Simulation summary

When vanadium-site Ta (Ta_V) in Ti2VMo5 intermetallic [#139] (1 in 4) is calculated with r²SCAN, the substitution energy is -0.20 eV.
When a neutral Sn-on-Se antisite (Sn_Se) (site 2 of 2) in cadmium tin selenide (CdSn5Se6) [#12] (36-atom cell) is calculated with DFT-LDA, the calculated E_LUMO − E_HOMO is 0.000 eV.
When platinum ruthenium nickel germanide (PtRu2NiGe4) [#6] is calculated with TPSSh (remark: doubtful), the calculated largest energy gap near the Fermi level is 0.259 eV and the calculated E_LUMO − E_HOMO is 0.259 eV.
When ordered HgS0.4Te0.6 [#119] is calculated with PET-OMAD-S+D3(BJ) (machine-learned potential) (remark: without LO-TO splitting), the top zone-centre optical mode is 232 cm⁻¹.
We ran r²SCAN on a (110)-oriented slab of Y3ScIn4 intermetallic (about 10 Å thick) and found that its near-Fermi-level density of states (DOS, window half-width ≈ 0.2 eV) is 0.753 states/eV per atom.
When the (001) surface of Rh8Co [I4/mmm] (5.6 Å film) is calculated with GGA-PBEsol (remark: not the ground state), the work function φ is 5.04 eV.
When a (11-20)-oriented surface of yttrium gold copper silicide (Y2AuCuSi2) [#187] (8.3 Å film) is calculated with SOGGA, the work function φ is 3.84 eV.
When Bi-site Sb (Sb_Bi) in BaPd4Bi2 intermetallic [#136] (1 in 8) is calculated with r²SCAN, the a is 8.635 Å, the lattice parameter c is 4.176 Å, the doped-site bond distance d_avg, averaged over the 6 nearest neighbours is 2.723 Å and the per-atom volume change ΔV/V_0 is -0.756 %.
When a (11-20)-oriented slab of ZnSnSbBi (about 9 Å thick (on the ordered crystal's own axes), with P for the outermost Bi) is calculated with GGA-PBEsol, the calculated lowest direct band-gap energy E_dir is 0.356 eV.
When the (001) surface of Ti2Sn [Cmcm] (6.6 Å film) is calculated with r²SCAN+D3(BJ), the calculated bandgap is 0.00 eV.
We ran PET-OMAD-S (machine-learned potential) on the (001) surface of IrAsTe [P213] (6.2 Å film) and found that its surface energy is 1.11 J m-2.
When a (0001)-oriented surface of Mg4NiCu2 intermetallic [#166] (21.0 Å film) is calculated with r²SCAN, the mean nearest-neighbour distance is 2.601 Å, the extent of the slab's atomic coordinates along the surface normal is 19.31 Å and the minimum distance between any two atoms is 2.555 Å.
We ran PET-OMat-S (machine-learned potential) on barium manganese rhodium arsenide (BaMnRhAs2) [#119] and found that its V/N is 21.7 Å3/atom.
We ran vdW-DF-C09 on a (001)-oriented slab of Fe2Co intermetallic (about 12 Å thick ({110} on the underlying cubic axes)) and found that its near-Fermi-level density of states (DOS, window half-width ≈ 0.2 eV) is 0.891 states/eV per atom, its spin polarisation near the Fermi level is -46.49 % and its largest on-site spin moment is 2.671 μ_B.
We ran GGA-PBEsol on a (010)-oriented slab of Nb5Ni intermetallic (about 13 Å thick ({110} on the underlying cubic axes), with Ta for the outermost Nb) and found that its work function φ is 4.73 eV.
We ran PBEsol+DMFT on the (111) surface of K2VBr6 [Fm-3m] (17.6 Å film) and found that its max. long-lived d moment (PM state) is 1.130 μ_B and its largest instantaneous d-electron local moment is 1.751 μ_B.
We ran r²SCAN on MnFeTi3O8 [Cm] (remark: not the ground state) and found that its formation energy per atom is -2.82 eV atom⁻¹.
When Se-site Cl (Cl_Se) (4-fold site) in rhodium indium selenide (Rh4InSe8) [#119] (1 in 16) is calculated with GGA-PBEsol, the near-Fermi-level density of states (DOS, window half-width ≈ 0.4 eV) is 0.451 states/eV per atom.
When a sheet of MoSSe [R3m] (4 layers) is calculated with optB88-vdW (remark: doubtful), the electron band mass is 0.53 m₀.
When LaPdPb intermetallic [#157] is calculated with vdW-DF2, the near-Fermi-level density of states (DOS, window half-width ≈ 0.4 eV) is 0.475 states/eV per atom.
We ran HISS on a neutral missing S atom (V_S) in a sheet of ruthenium sulfide (RuS) (36-atom cell) and found that its near-Fermi-level density of states (DOS, window half-width ≈ 0.4 eV) is 0.215 states/eV per atom.
We ran r²SCAN on P-site As (As_P) (site 3 of 5) in molybdenum phosphide (Mo8P5) [#6] (1 in 10) and found that its near-Fermi-level density of states (DOS, window half-width ≈ 0.4 eV) is 0.552 states/eV per atom.
When Y3CuZn2 intermetallic [#123] is calculated with GGA-PBEsol, the near-Fermi-level density of states (DOS, window half-width ≈ 0.4 eV) is 0.875 states/eV per atom, the Voigt–Reuss–Hill shear modulus is 34.66 GPa, the modulus of elasticity (Hill average) is 89.22 GPa, the elastic stiffness coefficient c11 is 106.5 GPa, the elastic stiffness coefficient c12 is 53.02 GPa and the elastic stiffness coefficient c13 is 52.00 GPa.
We ran HSE on Cd-site Bi (Bi_Cd) (site 1 of 2) in ordered Mg0.25Cd0.75Te [#38] (8.33% Bi) and found that its calculated largest energy gap near the Fermi level is 0.942 eV, its calculated E_LUMO − E_HOMO is 0.515 eV, its net spin magnetization integrated over the cell is 0.999 μ_B and its largest on-site spin moment is 0.328 μ_B.
We ran GAM on Rb2NaZrOF5 [#107] and found that its calculated lowest direct band-gap energy E_dir is 5.056 eV.
When strontium manganese iron oxide (Sr3Mn2FeO9) [#156] is calculated with TM, the near-Fermi-level density of states (DOS, window half-width ≈ 0.4 eV) is 0.204 states/eV per atom, the spin polarisation near the Fermi level is 53.00 % and the largest on-site spin moment is 2.978 μ_B.
When the (001) ordered Ta0.5Nb0.5C surface [#141] (6.7 Å film) is calculated with r²SCAN, the surface energy is 1.62 J m-2.
When a (100)-oriented surface of TiPtAuCu intermetallic [#119] (9.7 Å film) is calculated with PET-MAD-S 1.6 (machine-learned potential), the surface energy is 1.88 J m-2.
We ran r²SCAN+D3(BJ) on Hf2TaS4Te2 [P3m1] and found that its a is 3.640 Å and its lattice parameter c is 18.71 Å.
We ran GAM on TaIrCo intermetallic [#194] and found that its formation energy per atom is -0.33 eV atom⁻¹.
When 4Hc-TaSe2 [#186] is calculated with optPBE-vdW, the near-Fermi-level density of states (DOS, window half-width ≈ 0.4 eV) is 0.676 states/eV per atom.
When the (010) surface of Sr3SSe2 [Immm] (9.2 Å film) is calculated with HSE, the calculated lowest direct band-gap energy E_dir is 3.294 eV.